First-principles data

formula, space group, system, method, remark, result, observed
γ-NaFeO2, -, transition: Néel, "r2SCAN+U fit to orders, Monte Carlo", -, antiferromagnetic ordering temperature T_N by total-energy mapping 713 K, "NaFeO2 (β, orthorhombic, Pna21): Néel temperature 723 K"
Y2NiPtO6, "P2_1/c, no. 14", -, PBE, -, calculated electronic band gap 0.90 eV, -
double perovskite Ca2ScOsO6, -, -, r²SCAN, -, maximal altermagnetic spin-splitting energy 0.08 eV; average altermagnetic (AM) splitting of opposite-spin bands 0.017 eV; energy by which the lowest altermagnetic ordering is favored over its best non-AM competitor 1.3 meV per magnetic atom, -
Co2N, "Pnnm, no. 58", -, r²SCAN, -, ΔEf 0.19 eV per atom, -
LiAgSnTe2, "P4/nmm, no. 129", -, HSEsol, -, average volume per atom 25.5 Å³ per atom, -
NiVOF5, "P-1, no. 2", -, r2SCAN+U+rVV10, -, ΔEf -2.55 eV per atom, -
Ba(OH)2·H2O, Cm, -, r2SCAN+rVV10, -, magnetic moment per atom 0.00 μ_B/atom, -
IrPTe, P213, -, r2SCAN+D4, -, magnetic moment per atom 0.00 μ_B/atom, -
Nb4BeB3, "Pmm2, no. 25", -, r²SCAN, -, ΔEf -0.72 eV per atom, -
LiFeO2, "Fd-3m, no. 227", -, r²SCAN, -, ΔEf -1.87 eV per atom, "LiFeO2 (cubic, Fm-3m): formation enthalpy -769 kJ/mol (298 K)"
NaLaCo2O6, "P2_1, no. 4", -, r²SCAN, -, average volume per atom 10.7 Å³ per atom, -
VCoNi, "Imm2, no. 44", ISPIN = 1, r²SCAN, -, ρ_calc 8.44 g cm⁻³; cohesive energy 4.73 eV per atom; DOS at EF 0.889 per eV per atom, -
Rb2CdBr2F2, "I4/mmm, no. 139", -, r2SCAN+rVV10, -, ρ_calc 4.62 g cm⁻³; energy relative to the most stable decomposition products -9 meV atom⁻¹; cohesive energy 3.34 eV per atom, -
Cu2BeBS4, I-4, -, PBE, -, bulk elastic modulus 97 GPa, -
TlLaThS4, "I2_12_12_1, no. 24", -, r2SCAN+rVV10, -, ρ_calc 6.93 g cm⁻³; cohesive energy 5.55 eV per atom, -
Li3CuSe2, "Ibam, no. 72", -, r²SCAN, -, magnetic moment per atom 0.00 μ_B/atom, -
YSiTe3, "R-3, no. 148", -, HSE06, -, calculated minimum direct energy gap 1.83 eV, -
Pb2PO4I, P-1, -, "the learned potential PET-MAD, at its own relaxed structure and not DFT's", -, MLIP-relaxed volume 20.07 Å³ per atom; MLIP formation energy (MLIP-relaxed structures) -1.835 eV per atom; MLIP energy above competing phases (MLIP-relaxed structures) 8 meV atom⁻¹, -
LuHgBr3, "Pm-3m, no. 221", -, r²SCAN, -, ρ_calc 6.22 g cm⁻³; energy relative to the most stable decomposition products 167 meV atom⁻¹; cohesive energy 3.26 eV per atom, -
BiTe, "P-3m1, no. 164", -, r2SCAN+rVV10, -, shear modulus of elasticity 19 GPa; E 48 GPa, -
NdMn2SiC, "Cmcm, no. 63", -, PBE, 4f moments left out, magnetic moment per atom 0.56 μ_B/atom, -
La2ICl2, C2/m, -, HSE06, -, calculated electronic band gap 0.77 eV, -
Ti2TlCBi2, "P6_3/mmc, no. 194", -, r²SCAN, -, bulk elastic modulus 65 GPa, -
wurtzite-stannite Ag2ZnGeS4, -, -, r²SCAN, -, ρ_calc 4.66 g cm⁻³; energy relative to the most stable decomposition products 13 meV atom⁻¹; cohesive energy 3.34 eV per atom, Ag2ZnGeS4 (tetragonal): density 4.6799 g/cm³ (calculated from X-ray cell)